Compound; Space group; Case; lab value; Theory; Remark; Result
Mn3Fe3Ge2; Pmmn; 2 + 2 superlattice; -; PBEsol; doubtful; "crystal density 8.802 g/cm^3; mean NN distance 2.434 Å; lattice parameter a 3.985 Å; b lattice parameter 5.639 Å; lattice parameter c 8.020 Å; Fe–neighbour distance averaged over the 8 closest atoms 2.440 Å"
Ir2SnGe; Pmma; (1+1) SL; -; r2SCAN; -; "crystal density 13.30 g/cm^3; mean NN distance 2.626 Å; lattice parameter a 5.574 Å; b lattice parameter 3.862 Å; lattice parameter c 6.679 Å; Sn–neighbour distance averaged over the 6 closest atoms 2.628 Å"
Pb2CdSnSe2S2; Pm; 1 + 1 superlattice; -; r2SCAN; -; "crystal density 6.968 g/cm^3; mean NN distance 2.870 Å; lattice parameter a 7.212 Å; b lattice parameter 4.173 Å; lattice parameter c 7.284 Å; lattice parameter β (conventional cell) 109.4 °"
BaSrZn4Bi4; P4/mmm; (1+1) SL; -; r2SCAN; -; "crystal density 7.872 g/cm^3; mean NN distance 2.883 Å; lattice parameter a 5.059 Å; lattice parameter c 10.90 Å; Ba–neighbour distance averaged over the 16 closest atoms 3.764 Å; Sr–neighbour distance averaged over the 16 closest atoms 3.729 Å"
GdNiSn; P6_3/mmc; -; -; PBEsol; -; "crystal density 9.127 g/cm^3; mean NN distance 2.764 Å; lattice parameter a 4.477 Å; lattice parameter c 7.016 Å; Sn–neighbour distance averaged over the 3 closest atoms 2.585 Å"
Li2GeTe3; Imm2; -; -; HSE06; -; "crystal density 4.304 g/cm^3; mean NN distance 2.617 Å; lattice parameter a 4.272 Å; b lattice parameter 13.16 Å; lattice parameter c 6.442 Å; Ge–neighbour distance averaged over the 4 closest atoms 2.620 Å"
FeMoCoPt; P4/mmm; (2+2) SL; -; PBEsol; -; "crystal density 13.02 g/cm^3; mean NN distance 2.597 Å; lattice parameter a 3.724 Å; lattice parameter c 14.93 Å; Fe–neighbour distance averaged over the 12 closest atoms 2.596 Å; Mo–neighbour distance averaged over the 12 closest atoms 2.676 Å"
La2Au8InAg; P-4m2; 1 + 1 superlattice; -; r2SCAN; -; "crystal density 13.76 g/cm^3; mean NN distance 2.939 Å; lattice parameter a 5.589 Å; lattice parameter c 8.024 Å; Ag–neighbour distance averaged over the 16 closest atoms 3.313 Å; In–neighbour distance averaged over the 16 closest atoms 3.345 Å"
La2VWN4; Pmmm; (3+3) SL; -; r2SCAN; -; "crystal density 8.407 g/cm^3; mean NN distance 2.140 Å; lattice parameter a 3.531 Å; b lattice parameter 5.643 Å; lattice parameter c 16.91 Å; W–neighbour distance averaged over the 4 closest atoms 2.009 Å"
LuScMn2Ru2Ge4; C222; -; -; r2SCAN; -; "crystal density 8.195 g/cm^3; mean NN distance 2.566 Å; lattice parameter a 5.588 Å; b lattice parameter 10.67 Å; lattice parameter c 5.591 Å; Ge–neighbour distance averaged over the 5 closest atoms 2.447 Å"
CaO2; I4/mmm; -; density = 3.23 g/cm³, a = 3.54, c = 5.91 Å (C11); HSE06; -; "crystal density 3.251 g/cm^3; lattice parameter a 3.279 Å; lattice parameter c 6.848 Å; Ca–neighbour distance averaged over the 10 closest atoms 2.484 Å"
BeAlGaTe4; I-4; (1+1) SL; -; HSE06; -; "crystal density 5.074 g/cm^3; mean NN distance 2.518 Å; lattice parameter a 5.854 Å; lattice parameter c 11.77 Å; Al–neighbour distance averaged over the 4 closest atoms 2.627 Å; Ga–neighbour distance averaged over the 4 closest atoms 2.647 Å"